RPBE//rev-vdW-DF2 gives MoCl4 in P-31m (remark: not checked against measurements; has imaginary modes; open d shells are described poorly without a U) a Gibbs formation energy at 200 °C under 1 bar Cl₂, from solid Mo, harmonic phonons of -0.386 eV/atom, a Gibbs formation energy at 300 °C under 1 bar Cl₂, from solid Mo, harmonic phonons of -0.322 eV/atom and a Gibbs formation energy at 400 °C under 1 bar Cl₂, from solid Mo, harmonic phonons of -0.259 eV/atom.
rev-vdW-DF2 gives the reaction AlHCl* → AlH* + Cl* on Al/Co-terminated CoAl(110) (remark: this method puts whole depositions too far uphill) a reaction energy with each species adsorbed separately of 0.59 eV.
r2SCAN+rVV10//rev-vdW-DF2 gives the reaction Ta(CH₃)* + H* → Ta* + CH₄* on Al-terminated Al₃Ta(110) (remark: this method puts whole depositions too far uphill) a reaction energy with each species adsorbed separately of 0.06 eV.
HSE06 ΔSCF on r2SCAN geometries predicts that an O atom (neighbours Ga at 1.82 Å (which has 4 O), In at 2.10 Å (6 O), In at 2.21 Å (6 O); 2.4 Å from the defect) at interstitial H (charge -1; as H on metal; nearest metals In at 1.8 Å, In at 2.0 Å, Ga at 2.4 Å, In at 2.9 Å and In at 3.5 Å) in In-Ga-O in the amorphous phase (In:Ga at. ratio 3:1) (remark: not checked against measurements; a learned potential made the glass; usually not the lowest form at this charge; includes a lasting rearrangement of the glass; without the cell's charged background, about 0.2 eV higher per unit of positive charge) has an O 1s XPS binding energy shift vs. the mean over O atoms in the defect-free film of -0.02 eV.
HSE06 gives the Au_Zr defect in ordered Hf₀.₅Zr₀.₅O₂ in Cmmm (remark: a further charge may be stable) a max. stable charge state q of 1 e and a lowest value of q among the stable charge states of -3 e.
LDA on PBEsol geometries predicts that randomly located hydrogen interstitial defects (H_i) in Ir-Al compound IrAl in Pm3̄m (2.8 per 100 lattice sites) has a N(EF) of 0.28 states/(eV atom).
r2SCAN+rVV10 gives wurtzite ZnO with Mg on 4.17% of the cation sites (stress-free, one quasi-random Zn46Mg2O48 cell) (remark: not checked against measurements) an ε⊥^S (static, E ⊥ c) of 8.51 and a static dielectric constant along c at fixed strain of 9.32.
r2SCAN+rVV10 predicts that a C atom (in C3H7Cl2Si; bonded to 2 H, C and Si) of the adsorbed product of the step N-H* + Si(nPr)Cl3 → N-Si(nPr)Cl2* + HCl on (0001) face of beta-Si₃N₄ bearing 6.0 NH₂ and 6.0 NH species per square nanometre (coverage 0.67 per nm²) (remark: the product may have lower forms) has an internuclear distance of the carbon-hydrogen bond of 1.10 Å, a carbon–carbon bond length of 1.53 Å, an internuclear distance of the carbon-silicon bond of 1.85 Å and a height z (z = 0 at the top heavy atom of the adsorbate-free surface) of 2.5 Å.
HSE06//r2SCAN+rVV10 predicts that monolayer MoS₂ with 11.5 S per nm² replaced by Cl (1.40 nm² cell) has a surface-modification-induced change in vacuum level relative to the electrostatic potential at the slab center of -1.25 eV.
rev-vdW-DF2 gives the reaction CH3C(CH)O* → CH2C(CH)O* + H* on Si-terminated NiSi2(111) (remark: this method missed its lab check) an activation energy (Ea) relative to the adsorbed reactant state of 1.05 eV.
transition-state theory on rev-vdW-DF2//r2SCAN+rVV10 predicts that the reaction [C2H5S]* + MoCl5 → Cl* + [C2H5S]MoCl4 at a full inhibitor layer of ethanethiol (bound by EtSH + OH* → C2H5S* + H2O; 4.5 per nm²), less one molecule per cell, on OH-terminated amorphous Al₂O₃ (7.2 OH nm⁻²) (1.11 nm² cell, gas at 10 Pa) (remark: not checked against measurements; from a constrained structure, not a true saddle; one patch of a glass that a learned potential made; the slab has a lower form; with estimated vibrations) has a log10 of the net turnover frequency in s⁻¹ at 250 °C, neglecting competing reactions of 2.7, a log10 of the net turnover frequency in s⁻¹ at 400 °C, neglecting competing reactions of 1.8 and a log10 of the net turnover frequency in s⁻¹ at 550 °C, neglecting competing reactions of 1.2.
PW6B95-D3(BJ)//ωB97X-D3(BJ) predicts that the gas-phase silylation SiH2Cl2 + SiHCl3 → SiH2ClSiCl3 + HCl (remark: not checked against measurements) has an activation enthalpy ΔH‡ at 298 K for the singlet pathway from isolated reactants of 244.3 kJ/mol.
r2SCAN-D4/SMD//B3LYP-D4 gives the aqueous cleavage of the Ge-Sn bond of GeF3-SnH3 (a cluster model of GeSn) by HF (3 further explicit waters, etchant at 1 mol/L, associative path) (remark: this method missed its lab check; in ωB97M-V/SMD it lies below a neighboring minimum, so is no barrier from that side) a Gibbs free energy of the fourth transition state (H transfer) relative to the separated reactants at 25 °C of 142.1 kJ/mol and a TS5 Gibbs free energy w.r.t. reactants at infinite separation (H transfer, 25 °C) of 137.9 kJ/mol.
optB88-vdW on rev-vdW-DF2 geometries gives an ordered monolayer of the carboxylic acid C12H25NO2 (R-COOH → RCOO* + ½ H2, R = 11-aminoundecyl) on bare Cu(111) surface (5.21 molecules per nm², 2 per cell) (remark: not checked against measurements) a SAM formation energy per molecule vs the unfunctionalized surface and gas-phase precursor (negative if exothermic) of -2.04 eV.
optB88-vdW//r2SCAN+rVV10 gives (dimethylamino)trimethylsilane adsorbed on Mo(110), with half a layer of O in threefold hollows (2×1) (1.12 nm² cell) (remark: not checked against measurements) a ΔE_ads for the molecularly adsorbed state (negative = stable) of -0.90 eV.
RPBE + Boltzmann transport with electron-phonon scattering predicts that hcp Cd (remark: the same calculation in r2SCAN missed its lab check on Hall coefficients for a constant mean free path; the phonons aren't converged) has a normal Hall coefficient at 295 K (low field along a, negative for n-type conduction) of 1.18 ×10⁻¹⁰ m³/C, a RH (ordinary, B → 0, B ∥ c, T = 295 K, negative if electron-like) of 0.819 ×10⁻¹⁰ m³/C, a 295 K ordinary Hall coeff. (low field, avg. over directions, − for electrons, + for holes) of 1.06 ×10⁻¹⁰ m³/C and a μ_Hall (295 K, e-ph scattering only, from direction-averaged quantities) of 5.7 cm2/V·s.
GGA-PBEsol gives tetragonal HfO₂ (P42/nmc) (clamped to the polar phase's (111) plane at 0% biaxial strain, in its own lowest orientation) (remark: not checked against measurements) a pseudocubic short-axis length of 5.042 Å, an intermediate pseudocubic lattice constant of 5.043 Å and a longest pseudocubic axis of 5.175 Å.
ωB97X-D3(BJ) gives the prereaction complex for gas-phase formation of PtH(CH₃)₂Cl from Pt(CH₃)₂ and HCl by oxidative addition (OA) (singlet) a ΔS with respect to the free reactants at 298 K and 1 bar of -112.0 J/(mol K) and a sum of Hirshfeld charges on the atoms of the first reactant of -0.16 e.
PBEsol ΔSCF on HSE06 geometries predicts that a C atom (bonded to 4 Si at 1.82 to 1.87 Å; 2.6 Å from the defect's centre; 1.5 Å into the 4H-SiC from the interface at the Si face (0001) of 4H-SiC) at a C dangling bond (backed by three Si, a C adatom on the hollow site) (charge 0; spin moment 1 μB; 0.4 Å into the amorphous SiO2 from the interface at the Si face (0001) of 4H-SiC) in a stack of SiO2 on the polar faces of 4H-SiC (model 3) (remark: atoms' shifts narrowly missed their lab check; one small model of the interface) has an initial-state term of ΔEB(C 1s) relative to the same atom in the defect-free model of 0.13 eV and a final-state relaxation contribution to the C 1s BE shift vs. the same atom with no defect of -0.08 eV.
PBE0-D3(BJ) on r2SCAN+rVV10 geometries predicts that the reaction Si-O + H2O → Si-OH + H-O of one molecule with one Si-O bond in phosphosilicate glass (PSG) with P:Si = 1:8 (Si₃₂P₄O₇₄ model) (mean over 3 typical bonds) (remark: the same calculation in r2SCAN+rVV10 missed its lab check on reaction energies; the glass is a bond-switching model; at some sites it includes a lasting rearrangement of the glass) has an energy change on reaction, starting from the free gas and the gas-free glass (negative when favoured) of 0.46 eV.
optB88-vdW//rev-vdW-DF2 gives dissociation of adsorbed B2 into 2 adsorbed B atoms on Ni/Si-terminated NiSi(111) (remark: the same calculation in rev-vdW-DF2 missed its lab check; the saddle has no imaginary mode on a rigid slab; the barrier may be too low, as DFT didn't follow the whole path) an activation energy (Ea) relative to the adsorbed reactant state of 0.58 eV.
HSE06-D3(BJ) on r2SCAN+rVV10 geometries gives one H2O molecule on free-standing monolayer h-BN with a triangular nine-atom hole (six B and three N) whose 9 rim atoms each carry one H (remark: r2SCAN+rVV10 missed its lab check on the few such cases measured) an adsorption energy (in its physisorption well on the way in, negative if bound) of -0.500 eV, an energy change from the free gas to the well inside the opening of -0.49 eV and an adsorption energy (in its physisorption well on the way out, negative if bound) of -0.400 eV.
HSE06 predicts that interstitial H in a stack of monoclinic HfO2(010) between Mo(110) electrodes with 5.6 more O per nm² (7.8 Å from the electrode's outer plane at interface 1, in the monoclinic HfO2, 9.4×10¹³ per cm²) (remark: one site in one model; another charge is nearly as low) has an equilibrium defect charge state at the electrode's Fermi level of 1 e, a number of electrons transferred from the defect to the electrode (Bader) of 0.38, a shortest interatomic distance from the H atom to a bonded neighbor, O of 0.980 Å and a Bader charge of the H atom of 0.61 e.
GGA-PBEsol predicts that a 3-atom palladium nucleus on the surface of monolayer WSe₂ (lowest form found, unreacted with the surface) (remark: the same calculation in r2SCAN+rVV10 missed its lab check) has an Eb/n relative to isolated adatoms (positive = attractive) of 0.20 eV, a ΔE for detaching one adatom to infinite separation on the surface of 0.49 eV, a formation energy per atom with respect to bulk metal of 1.85 eV and a binding energy per atom relative to free atoms (positive = bound) of 2.59 eV.
r2SCAN-D4//ωB97X-D3(BJ) predicts that the gas-phase dissociative electron attachment e⁻ + SiMe(OH)2 → SiMe(OH)⁻ + OH (remark: not checked against measurements) has a thermodynamic energy threshold E_thr at 0 K of 3.87 eV.
harmonic transition-state theory on optB88-vdW//rev-vdW-DF2 predicts that RhCl(PF₃) dissociation into RhCl and PF₃ on the Si-terminated (011) surface of MnP-type RhSi (lattice axes b < a < c) (remark: the same calculation in rev-vdW-DF2 missed its lab check on barriers; a much lower path may exist) has a log10(kf/s⁻¹) at 200 °C of -2.7, a log10(kf/s⁻¹) at 300 °C of -0.1, a log10(kf/s⁻¹) at 400 °C of 1.8 and a lg(k_rev/s⁻¹) at 300 °C, site-normalised, unit coverages of 4.1.
rev-vdW-DF2 gives the reaction cyclo[CH2CHCHCHCHCH]* → C6H6* + H* on Si-terminated C49-TiSi2(021) (axes a < c < b) (remark: this method missed its lab check; the surface itself rearranges) an activation energy (Ea) relative to the adsorbed reactant state of 1.00 eV.
ωB97X-D3(BJ) gives gaseous GaMe2(OCH2CF3) (name: dimethyl(2,2,2-trifluoroethoxo)gallium) a zero-point energy correction of 3.263 eV.
LDA gives monoclinic (P21/c) ZrO2 with Gd on 6.25% of the cation sites and compensating vacancies on 1.56% of the O sites (clamped to the polar phase's (001) plane at +2% biaxial strain, in its own lowest orientation, one quasi-random Zr30Gd2O63 cell) (remark: not checked against measurements) a mean strain-clamped static permittivity, electronic plus ionic of 19.0, a clamped static ε⊥ with the long axis and the twofold axis in-plane of 21.4, an average high-frequency dielectric constant ε∞ of 5.18, a smallest principal component of the clamped static dielectric tensor of 16.4, an intermediate principal value of the clamped static dielectric tensor of 19.3 and a largest principal low-frequency dielectric constant, clamped (fixed strain) of 21.4.
HSE06 predicts that an adatom of Ag on free-standing monolayer 2H-WS2 has an upper limit of the stable charge-state range of 1 e and a smallest stable q (signed) of 0.00 e.
r2SCAN ΔSCF on HSE06 geometries gives a Si atom (bonded to 2 Si at 2.32 to 2.35 Å and 1 Ge at 2.39 Å; 2.4 Å from the defect's centre; 4.6 Å into the Si0.75Ge0.25 from the interface) at a Si vacancy (charge -1; spin moment 1 μB; 4.5 Å into the Si0.75Ge0.25 from the interface) in a stack of SiO₂/Si₀.₇₅Ge₀.₂₅(110) strained to Si (remark: atoms' shifts narrowly missed their lab check; one small model of the interface; the mean of any spin-split line; includes a move of the unpaired electrons, which photoemission may not show; the frozen core made Si's shifts 12% too large in test molecules) a Si 2p chemical shift relative to the same atom in the absence of the defect of -0.90 eV.
r2SCAN+rVV10 gives non-polar orthorhombic (Pbcn) Hf0.5Zr0.5O2 with Mn on 3.12% of the cation sites and compensating vacancies on 1.56% of the O sites (stress-free, one quasi-random Zr16Hf15MnO63 cell) an average AIM (Bader) charge of Mn of 1.50 e, an average AIM (Bader) charge of Hf of 2.73 e, an average AIM (Bader) charge of Zr of 2.70 e and an average AIM (Bader) charge of O of -1.36 e.